crystal & symmetry & case & functional & remark & result \\
\hline
Ga-Zn-O in the amorphous phase (Ga:Zn at. ratio 5:1) & - & Ga atom (bonded to 5 O; 3.88 Å from the defect) at an O vacancy (charge +2; the missing O was bonded to 2 Ga and 2 Zn; nearest metals Ga at 2.2 Å, Ga at 2.4 Å, Zn at 2.5 Å, Zn at 2.7 Å and Ga at 3.0 Å) & HSE06 on r²SCAN geometries & such values missed their lab check; a learned potential made the glass; includes a lasting rearrangement of the glass & quadrupole coupling C_Q of ⁷¹Ga 4.7 MHz \\
Ce-alloyed polar Pca2₁ Hf₀.₅Zr₀.₅O₂ with Ce on 6.25% of cation sites & - & film orientation (111), biaxial strain +1%, one Hf₁₅Zr₁₅Ce₂O₆₄ SQS, switching path: uniform, via Pbcm, oxygen through the cation planes & DFT (LDA) & not checked against measurements & switching barrier 157.4 meV per formula unit; energy of the reversed state relative to the start, with the dopants left in place -3.3 meV per formula unit; spontaneous polarization (half the charge switched along c) 69.8 μC/cm² \\
Cl on O's site in amorphous In-Ga-Zn oxide (In:Ga:Zn = 1:3:6) & - & at an O site originally bonded to Ga at 1.83 Å, Zn at 1.94 Å, Zn at 1.94 Å, Zn at 2.40 Å & hybrid DFT (HSE06) & a learned potential made the glass; not checked against measurements; one site in one model; includes a lasting rearrangement of the glass & transition level below conduction band (+1/-1) -0.68 eV \\
amorphous 1:1:2 indium-gallium-zinc oxide & - & O atom (neighbours Zn at 1.95 Å (which has 4 O), In at 2.18 Å (4 O), In at 2.19 Å (6 O), In at 2.23 Å (5 O); 2.85 Å from the defect) at an O vacancy (charge +1; the missing O was bonded to 2 In and 2 Zn; nearest metals Zn at 1.9 Å, In at 2.0 Å, In at 2.5 Å, Zn at 3.0 Å and Ga at 3.4 Å) & HSE06 on r²SCAN geometries & not checked against measurements; a learned potential made the glass; this form is never the stable one in HSE06 & isotropic ¹⁷O hyperfine coupling -60.8 MHz; principal ¹⁷O hyperfine value (smallest in size) -51.1 MHz; principal ¹⁷O hyperfine value (middle in size) -51.1 MHz; principal ¹⁷O hyperfine value (largest in size) -80.2 MHz \\
amorphous Ga₂O₃ (a-Ga₂O₃) & - & O atom (neighbours Ga at 1.80 Å (which has 4 O), Ga at 1.82 Å (4 O), Ga at 2.34 Å (4 O); 3.01 Å from the defect) at an O vacancy (charge 0; the missing O was bonded to 3 Ga; nearest metals Ga at 1.1 Å, Ga at 1.7 Å, Ga at 2.6 Å, Ga at 3.1 Å and Ga at 3.5 Å), 1 eV broadening applied, energy calibrant: measured ZnO peak & r²SCAN with a full core hole & such values missed their lab check; a learned potential made the glass & onset of the O K-edge absorption (where the cross-section reaches 0.25 Mb) 531.98 eV; centroid of the O K-edge absorption (over 528 to 548 eV) 538.57 eV; peak energy of the O K-edge absorption (1st of 3 peaks) 535.3 eV; peak energy of the O K-edge absorption (2nd of 3 peaks) 539.3 eV; peak energy of the O K-edge absorption (3rd of 3 peaks) 545.2 eV \\
α-cristobalite SiO₂(101) surface with 4.9 single silanol groups per nm² & - & O atom (in C4H11HfO3; bonded to H and Hf; accepting an H bond from O) of the adsorbed product of the step O-Hf(OEt)3* + H2O → O-Hf(OH)(OEt)2* + EtOH (earlier: Hf(OEt)4 monomer binds at O-H and loses OEt as EtOH), at a coverage of 0.61/nm² & r²SCAN+rVV10 & the product may have lower forms & bond length O-H 0.96 Å; bond length O-Hf 2.03 Å; hydrogen-bond length from H to its acceptor (accepted from O) 1.84 Å; height above the adsorbate-free surface's top heavy atom 1.4 Å \\
the aqueous conversion of [Co(C3H4N2)(OH)(H2O)4]²⁺ (octahedral, singlet, ligand bound by 1 ring N, protonated at ring N) to [Co(C3H3N2)(H2O)5]²⁺ (octahedral, quintet, ligand bound by 1 ring N) & - & balanced by liquid water; ligand, in any protonation state: pyrazole & r²SCAN-D4/SMD//B3LYP-D4 with no outer waters & not checked against measurements & standard Gibbs energy change at 25 °C 65.8 kJ/mol \\
baddeleyite-type HfO₂ & - & Zr-for-Hf substitution paired with a vacancy on the O sublattice, on O bonded to 3 Hf at 2.08 Å on average, magnetization 1 μB per cell at charge +1 and 0 μB per cell at charge 0, not the lowest-energy form at charge 0 & HISS & such values missed their lab check & emission width at 0 K (electron capture at charge +1) 0.48 eV \\
low-density amorphous InGaZnO₄ (5.53 g/cm³) & - & O atom (bonded to 1 In and 3 Zn at 1.92 to 2.29 Å), defect-free quenched configuration #3 & HSE06 on r²SCAN geometries & such values missed their lab check; a learned potential made the glass & quadrupole coupling C_Q of ¹⁷O -1.88 MHz \\
*CH₃CH₂CH₂ → *CH₃CH₂CH + *H over Mo(321) & - & - & RPBE//rev-vdW-DF2 & not checked against measurements & reaction energy (each species adsorbed separately) 0.06 eV \\
β-Si₃N₄(0001) slab with 6.0 NH₂ and 6.0 NH surface sites per nm² & - & reaction N-H* + SiH2I2 → N-SiHI2* + H2 (first ligand exchange), calculated in a cell of 1.50 square nanometers & transition-state theory on HSE06-D3(BJ)//r²SCAN+rVV10 with a ωB97M-V cluster correction & r2SCAN+rVV10 missed its lab check on barriers & log10 of the rate of crossing the barrier in s⁻¹ (from the gas at 1 Torr, per free site, 100 °C) -10.7; log10 of the rate of crossing the barrier in s⁻¹ (from the gas at 1 Torr, per free site, 200 °C) -8.5; log10 of the rate of crossing the barrier in s⁻¹ (from the gas at 1 Torr, per free site, 300 °C) -7.0; log10 of the rate of crossing the barrier in s⁻¹ (from the gas at 1 Torr, per free site, 400 °C) -5.9; log10 of the rate constant of crossing the barrier in s⁻¹ (from the adsorbed state, 100 °C) -7.1; log10 of the rate constant of crossing the barrier in s⁻¹ (from the adsorbed state, 200 °C) -2.9 \\
the reaction RuOF* → RuF* + O* on Ru(0001) precovered with 5.9 N per nm² & - & 1.02 nm² cell & harmonic transition-state theory on rev-vdW-DF2 & this method missed its lab check on clean surfaces' barriers & log10 of the forward rate constant in s⁻¹ (200 °C) 10.8; log10 of the forward rate constant in s⁻¹ (300 °C) 11.1; log10 of the forward rate constant in s⁻¹ (400 °C) 11.3; log10 of the backward rate constant in s⁻¹ (300 °C, per site at unit coverages) 7.1 \\
neutral Rb atom interacting with a neutral Sb atom in vacuum & - & lowest-energy state found, zero impact parameter, as a function of c.m. collision energy & scalar-relativistic ωB97M-V & not checked against measurements & distance of closest approach (at 1000 eV) 0.692 Å; distance of closest approach (at 3000 eV) 0.485 Å \\
Co & P6₃/mmc, no. 194 & (0001) cleavage through a layer of substitutional Ge on Co sites, Ge areal density 4.78 nm⁻², i.e. 1 per 4 in-plane primitive cells, uncharged cell, interlayer spacing 1.98 Å at the cut & r²SCAN on rescaled PBEsol geometries & not checked against measurements & relaxed work of separation (both faces together) 3.49 J/m² \\
N₂H₄* → NH₂NH* + H* on Rh(111) precovered with 3.0 CH₂CHCH₂/nm² & - & 1.01 nm² of surface per periodic cell & harmonic transition-state theory on rev-vdW-DF2 & this method missed its lab check on clean surfaces' barriers; any barrier to entering the layer is left out & log10 of the reaction probability per collision from the gas (300 °C, if the layer doesn't block it) -0.3 \\
monoclinic (P21/c) ZrO2 with Ti on 6.25% of the cation sites & - & clamped to the polar phase's (001) plane at 0% biaxial strain, in its own lowest orientation, one quasi-random Zr30Ti2O64 cell & r²SCAN+rVV10 & not checked against measurements & mean static permittivity (at fixed strain) 21.2; static permittivity normal to the film (at fixed strain, with its long axis along the film's normal and its twofold axis in the film's plane) 17.2; mean optical permittivity 5.03; lowest principal static permittivity (at fixed strain) 16.8; middle principal static permittivity (at fixed strain) 23.1; highest principal static permittivity (at fixed strain) 23.9 \\